Simulation summary

According to PBEsol+D3(BJ), a V<sub>As</sub>[0] center (site 1 of 5) in trigonal Al<sub>6</sub>As<sub>5</sub>P (P3m1) (36-atom cell, chemical potentials of the pure elements) (remark: doubtful: it includes the strain energy of another functional's geometry) has a formation energy of 3.86 eV.